Simulation summary

compound & space group & theory & remark & ΔH$_{mix}$ relative to La$_4$NP$_2$Bi (Cmcm) and La$_4$NP$_2$Sb (Cmcm) [meV per atom] \\
\hline
La$_8$N$_2$P$_4$BiSb & Amm2, no. 38 & SG4 & doubtful: it includes the strain energy of another functional's geometry & 0.372 \\